A surface Al atom (bonded to 5 O, and to O of the adsorbate; 1.9 Å below the adsorbate-free surface's top heavy atom) beside intact adsorbed acetic acid on amorphous Al2O3 with 7.2 OH per nm² (coverage 0.90 per nm²) was studied in HSE06 ΔSCF on r2SCAN+rVV10 geometries (remark: one small patch, and a learned potential made the glass; the surface is metastable, as it has a lower form; its calibration, in a metal, may not carry over), where its Al 2p3/2 XPS binding energy referred to the vacuum level of the surface before adsorption and calibrated to a single measured peak equals 79.87 eV.